* Rb3As7 (R3m, #160): hybrid DFT (HSE06) theoretical bandgap energy 1.6 eV
* antiperovskite Sc3PbB: DFT (PBE) theoretical bandgap energy 0.0 eV
* RhVO4 (I41md, #109): hybrid DFT (HSE06) theoretical bandgap energy 1.3 eV
* Y3CHSe2 (R3m, #160): DFT (r2SCAN) theoretical bandgap energy 0.9 eV